With r2SCAN, we obtain for inverse Heusler Mn2CoSi a cell volume per atom of 11.2 A^3/atom.